Computed values

Ir [Fm3̄m, no. 225], Co substitutional | r²SCAN | relaxation volume V_rel calculated with a supercell of 216 lattice sites -2.6 Å^3 | shortest defect–Ir distance 2.70 angstrom | QTAIM charge of the Co defect atom 0.62 e | on-site magnetic moment of the Co point defect, component along the net moment of the supercell 2.01 μB
MgO [Fm-3m], Na on Mg's site next to interstitial H, in its lowest form at each charge | HSE06 (remark: not checked against measurements) | relaxation volume ΔV_rel of the 0 charge state 8.2 Å^3 | lowest (most negative or least positive) strain derivative of the formation energy among defect orientations, (001) biaxial tension, q = 0 -126 meV/% | (dE_f/dε_∥)_max over orientations, (001) biaxial strain, tension positive, q = 0 -112 meV/% | strain sensitivity of the defect formation energy under [110] uniaxial tensile stress, signed minimum over orientations (q = 0) -73 meV/% | maximum ∂E_form/∂ε over orientations, uniaxial tension along [110] with lateral relaxation, charge state 0 -33 meV/%
CaF2 [Fm-3m], O on F's site next to a vacancy of F, in the lowest form on its migration path | r²SCAN (remark: not checked against measurements) | relaxation volume ΔV_rel of the 0 charge state 1.2 Å^3
β-Si₃N₄ [P6₃/m, no. 176], complex formed by substitutional O on the N site and a Si-on-N antisite, in its lowest form at each charge | DD-r²SCAN (remark: not checked against measurements) | relaxation volume ΔV_rel of the 0 charge state 10.6 Å^3 | slope of the defect formation energy versus biaxial strain in the (001) plane (tensile positive) for charge state 0 -229 meV/% | strain sensitivity of the defect formation energy under [100] uniaxial tensile stress, signed minimum over orientations (q = 0) -181 meV/% | maximum ∂E_form/∂ε over orientations, uniaxial tension along [100] with lateral relaxation, charge state 0 114 meV/%
InGaZnO4 [P2/m], Hf on In's site next to a vacancy of In, with its cations ordered, in its lowest form at each charge | HSE06 (remark: not checked against measurements) | Ω_rel for q = -1 with EF at the valence-band maximum 0.8 Å^3 | relaxation volume at charge -1, Fermi level at the bottom of the conduction band -2.9 Å^3
diamond cubic Si [Fd3̄m, no. 227], complex formed by an As substitutional and a Zn substitutional, in its lowest form at each charge | DD-r²SCAN | Ω_rel for q = -1 with EF at the valence-band maximum 3.3 Å^3 | relaxation volume at charge -1, Fermi level at the bottom of the conduction band 6.0 Å^3 | dΔE_f/dε for (001) in-plane biaxial strain (positive in tension), q = -1, εF = 0 at the VBM -26 meV/% | strain derivative of the defect formation energy for uniaxial stress along [110] (tensile strain positive), charge state -1, EF at the VBM, minimum over defect orientations -13 meV/% | max. dE_f/dε over orientations (uniaxial stress ∥ [110], tensile ε > 0, q = -1, EF = E_VBM) -11 meV/%
monoclinic HfO₂ [P2₁/c, no. 14], C interstitial, in its lowest form at each charge | DD-r²SCAN (remark: not checked against measurements) | Ω_rel for q = +1 with EF at the valence-band maximum 3.1 Å^3 | relaxation volume at charge +1, Fermi level at the bottom of the conduction band 4.3 Å^3
diamond-cubic Ge, O substitutional, in its lowest form at each charge | DD-r²SCAN | Ω_rel for q = -2 with EF at the valence-band maximum -7.7 Å^3 | relaxation volume at charge -2, Fermi level at the bottom of the conduction band -23.2 Å^3 | minimum dE_f/dε over defect orientations for biaxial tensile strain in the (001) plane, q = -2, EF at the VBM -3 meV/% | upper bound over defect orientations of the formation energy change per unit tensile biaxial strain in the (001) plane, charge -2, Fermi level at VBM 145 meV/% | strain derivative of the defect formation energy for uniaxial stress along [110] (tensile strain positive), charge state -2, EF at the VBM, minimum over defect orientations -4 meV/% | max. dE_f/dε over orientations (uniaxial stress ∥ [110], tensile ε > 0, q = -2, EF = E_VBM) 147 meV/%
3C-SiC [F4̄3m, no. 216], Si-on-C antisite, in its lowest form at each charge | DD-r²SCAN (remark: not checked against measurements) | relaxation volume ΔV_rel of the 0 charge state 15.6 Å^3 | slope of the defect formation energy versus biaxial strain in the (001) plane (tensile positive) for charge state 0 -308 meV/% | dE_f/dε (uniaxial stress ∥ [110], tensile ε > 0, q = 0) -164 meV/%
zinc blende GaAs, N interstitial, in the lowest form on its migration path | r²SCAN (remark: this method missed its lab check) | relaxation volume ΔV_rel of the 0 charge state 11.3 Å^3
cubic AlAs, complex formed by substitutional C on the As site and substitutional O on the As site, in its lowest form at each charge | r²SCAN (remark: not checked against measurements) | relaxation volume ΔV_rel of the 0 charge state -47.7 Å^3 | lowest (most negative or least positive) strain derivative of the formation energy among defect orientations, (001) biaxial tension, q = 0 196 meV/% | (dE_f/dε_∥)_max over orientations, (001) biaxial strain, tension positive, q = 0 257 meV/% | strain sensitivity of the defect formation energy under [110] uniaxial tensile stress, signed minimum over orientations (q = 0) 35 meV/% | maximum ∂E_form/∂ε over orientations, uniaxial tension along [110] with lateral relaxation, charge state 0 168 meV/%
alpha-quartz GeO₂ [P3₁21, no. 152], substitutional Al on the Ge site, in its lowest form at each charge | HSEsol (remark: not checked against measurements) | Ω_rel for q = -1 with EF at the valence-band maximum 3.8 Å^3 | relaxation volume at charge -1, Fermi level at the bottom of the conduction band -3.3 Å^3 | dΔE_f/dε for (001) in-plane biaxial strain (positive in tension), q = -1, εF = 0 at the VBM -26 meV/% | strain derivative of the defect formation energy for uniaxial stress along [100] (tensile strain positive), charge state -1, EF at the VBM, minimum over defect orientations -13 meV/% | max. dE_f/dε over orientations (uniaxial stress ∥ [100], tensile ε > 0, q = -1, EF = E_VBM) -2 meV/%
TiSi₂ [Fddd, no. 70], substitutional Re on the Si site, with a the shortest axis and c the longest | r²SCAN | relaxation volume V_rel calculated with a supercell of 192 lattice sites 4.1 Å^3 | shortest defect–Ti distance 2.56 angstrom | distance of the Re defect atom from the centre of its site 0.27 angstrom | QTAIM charge of the Re defect atom -0.88 e
AlTi₂C [P6₃/mmc, no. 194], V_C–B complex, B next to 6 Ti | r²SCAN (remark: rough, from a coarse k-mesh) | Ω_rel 2.7 Å^3
zinc blende SiGe, substitutional Pd on the Si site, an ordered alloy, in its lowest form at each charge | HSE06 (remark: not checked against measurements) | Ω_rel for q = +1 with EF at the valence-band maximum 1.4 Å^3 | relaxation volume at charge +1, Fermi level at the bottom of the conduction band -1.4 Å^3 | minimum dE_f/dε over defect orientations for biaxial tensile strain in the (001) plane, q = +1, EF at the VBM -50 meV/% | upper bound over defect orientations of the formation energy change per unit tensile biaxial strain in the (001) plane, charge +1, Fermi level at VBM 10 meV/% | strain derivative of the defect formation energy for uniaxial stress along [110] (tensile strain positive), charge state +1, EF at the VBM, minimum over defect orientations -71 meV/% | max. dE_f/dε over orientations (uniaxial stress ∥ [110], tensile ε > 0, q = +1, EF = E_VBM) 24 meV/%
CsCl-type AlRu, substitutional Ti on the Al site | r²SCAN (remark: not checked against measurements) | Ω_rel 2.3 Å^3 | rate of change of formation energy with (001) in-plane biaxial tensile strain -34 meV/% | dE_f/dε (uniaxial stress ∥ [100], tensile ε > 0) -12 meV/%